First-principles data

formula  symmetry  system  method  remark  result
intermetallic WCoFe6  Fmmm, no. 69  -  hybrid DFT (HSE06)  doubtful: it relaxed to a cell whose proportions differ from the given one's by over 8%  D(E) averaged from about 0.2 eV below to about 0.2 eV above E_F 0.382 states/eV per atom; spin polarization around the Fermi energy -30.28 %; max. atomic spin moment m_s 3.173 μB
Cr3Si-type V3Ge  -  uniaxially strained by -1.5% along [110]  DFT (PBEsol)  -  D(E) averaged from about 0.2 eV below to about 0.2 eV above E_F 1.488 states/eV per atom; strain-induced change in total energy 0.652 meV/atom; axial stress under uniaxial loading (tensile positive) -1.798 GPa
rocksalt yttrium antimonide  Fm-3m, no. 225  -  MS2  -  D(E) averaged from about 0.2 eV below to about 0.2 eV above E_F 0.136 states/eV per atom
intermetallic Ag6CdIn  P4/mmm, no. 123  -  DFT (r2SCAN)  -  D(E) averaged from about 0.2 eV below to about 0.2 eV above E_F 0.282 states/eV per atom
intermetallic WNb2Co  R-3m, no. 166  -  DFT (PBEsol)  -  D(E) averaged from about 0.2 eV below to about 0.2 eV above E_F 1.142 states/eV per atom; average v_F 3.144 10⁵ m/s; spin polarization around the Fermi energy -7.55 %; max. atomic spin moment m_s 0.630 μB
W2Ru5Ni  Amm2  +1% biaxial strain in the (001) plane  r²SCAN+SOC  -  D(E) averaged from about 0.2 eV below to about 0.2 eV above E_F 0.663 states/eV per atom
intermetallic Pu2Pt2In  P4/mbm, no. 127  -  PBEsol+SOC  not the ground state  D(E) averaged from about 0.2 eV below to about 0.2 eV above E_F 2.503 states/eV per atom; max. atomic spin moment m_s 4.507 μB; largest absolute orbital contribution to an atom's magnetic moment 2.634 μB
MoS2 (molybdenum disulfide)  P42/mnm, no. 136  -  SCAN  -  D(E) averaged from about 0.2 eV below to about 0.2 eV above E_F 0.589 states/eV per atom
intermetallic Ca2Ni2GaSn3  Cm, no. 8  at p = 0.5 GPa  HSE12s  -  D(E) averaged from about 0.2 eV below to about 0.2 eV above E_F 0.300 states/eV per atom
intermetallic IrSn8  P-62m, no. 189  -  SG4  -  D(E) averaged from about 0.2 eV below to about 0.2 eV above E_F 0.481 states/eV per atom
intermetallic Y2ZnIn  Imm2, no. 44  -  BEEF-vdW  -  D(E) averaged from about 0.2 eV below to about 0.2 eV above E_F 0.897 states/eV per atom; average v_F 2.666 10⁵ m/s; ΔE (vs. P4/mmm phase) 102.7 meV/atom
TiSe3  Cmcm  on the lattice of TiS3  GFN1-xTB (tight binding)  doubtful: it relaxed to a cell whose proportions differ from the given one's by over 8%  D(E) averaged from about 0.2 eV below to about 0.2 eV above E_F 0.254 states/eV per atom
intermetallic LaFeGa5  P4/mmm, no. 123  constrained to the UFeGa5 lattice  HSE03  -  D(E) averaged from about 0.2 eV below to about 0.2 eV above E_F 0.346 states/eV per atom
Mn4SiC2As  P-6m2  -  HSEsol  not the ground state  D(E) averaged from about 0.2 eV below to about 0.2 eV above E_F 0.372 states/eV per atom; spin polarization around the Fermi energy -3.19 %; max. atomic spin moment m_s 3.276 μB
V2NbCo3  P4/mmm  -  DFT (PBEsol)  -  D(E) averaged from about 0.2 eV below to about 0.2 eV above E_F 0.991 states/eV per atom; spin polarization around the Fermi energy 39.57 %; arithmetic mean of the Voigt and Reuss shear moduli 71.11 GPa; E_VRH 193.0 GPa; elastic stiffness constant C11 292.1 GPa; elastic stiffness constant C12 157.0 GPa
tantalum germanide (Ta8Ge)  I4/mmm, no. 139  -  OFR2  -  D(E) averaged from about 0.2 eV below to about 0.2 eV above E_F 0.870 states/eV per atom
cesium sodium vanadium iodide (Cs2NaVI6)  P-3m1, no. 164  -  DFT (r2SCAN)  -  D(E) averaged from about 0.2 eV below to about 0.2 eV above E_F 0.545 states/eV per atom; spin polarization around the Fermi energy 99.96 %; max. atomic spin moment m_s 2.048 μB
intermetallic HfRh5  Cmmm, no. 65  at p = 6 GPa  DFT (PBEsol)  -  D(E) averaged from about 0.2 eV below to about 0.2 eV above E_F 1.089 states/eV per atom
titanium molybdenum carbide (Ti2Mo2C3)  R-3m, no. 166  -  DFT (PBEsol)  -  D(E) averaged from about 0.2 eV below to about 0.2 eV above E_F 0.505 states/eV per atom
hafnium zirconium iridium boride (HfZrIr6B)  F-43m, no. 216  under biaxial strain of +3% in the (001) plane  rSCAN  -  D(E) averaged from about 0.2 eV below to about 0.2 eV above E_F 0.404 states/eV per atom
Ga3AlN2As2  Pm, no. 6  -  DFT (r2SCAN)  -  D(E) averaged from about 0.2 eV below to about 0.2 eV above E_F 0.106 states/eV per atom
intermetallic AuBi  P63/mmc, no. 194  -  hybrid DFT (HSE06)  -  D(E) averaged from about 0.2 eV below to about 0.2 eV above E_F 0.385 states/eV per atom
Pb2NbO4  I4/mmm  on the lattice of Ba2NbO4  DFT (PBEsol)  -  D(E) averaged from about 0.2 eV below to about 0.2 eV above E_F 0.406 states/eV per atom
intermetallic Co4PdNi  Cm, no. 8  -  BEEF-vdW  -  D(E) averaged from about 0.2 eV below to about 0.2 eV above E_F 1.056 states/eV per atom; spin polarization around the Fermi energy -74.52 %; max. atomic spin moment m_s 1.752 μB
intermetallic Pd3Co2In2  C2/m, no. 12  under biaxial strain of +3% in the (100) plane  DFT (PBEsol)  doubtful: the average over energy may be far from the value at the Fermi level itself, and can even change the other way  D(E) averaged from about 0.2 eV below to about 0.2 eV above E_F 0.880 states/eV per atom
intermetallic Co6CuAg  Pmm2, no. 25  at p = 10 GPa  hybrid DFT (HSE06)  doubtful: the cells may be in different spin or electronic states, so their differences needn't come from the stated change  D(E) averaged from about 0.2 eV below to about 0.2 eV above E_F 0.300 states/eV per atom; spin polarization around the Fermi energy -25.01 %; max. atomic spin moment m_s 2.067 μB
intermetallic NbRu2Cu  P4/mmm, no. 123  constrained to the NbRu2Pt lattice  LAK  -  D(E) averaged from about 0.2 eV below to about 0.2 eV above E_F 0.902 states/eV per atom; average v_F 3.614 10⁵ m/s
In2Se (indium(I) selenide)  C2/m, no. 12  -  DFT (PBEsol)  -  D(E) averaged from about 0.2 eV below to about 0.2 eV above E_F 0.179 states/eV per atom
Ga4NP2As  P3m1  at 7.5 GPa  DFT (PBEsol)  -  D(E) averaged from about 0.2 eV below to about 0.2 eV above E_F 0.062 states/eV per atom
B2 RuAl  Pm-3m  -0.8% biaxial strain in the (110) plane  PBEsol+SOC  -  D(E) averaged from about 0.2 eV below to about 0.2 eV above E_F 0.760 states/eV per atom; average v_F 5.661 10⁵ m/s
calcium copper oxide (CaCuO2)  P21/m, no. 11  at p = 2 GPa  DFT (r2SCAN)  -  D(E) averaged from about 0.2 eV below to about 0.2 eV above E_F 0.229 states/eV per atom
sodium rhodium fluoride (NaRhF6)  R-3, no. 148  ε_biax = +1% in the (0001) plane, all other strains zero  DFT (r2SCAN)  -  D(E) averaged from about 0.2 eV below to about 0.2 eV above E_F 0.692 states/eV per atom; spin polarization around the Fermi energy -100 %; max. atomic spin moment m_s 1.232 μB; average of the two in-plane principal stresses (tension taken as positive) 0.280 GPa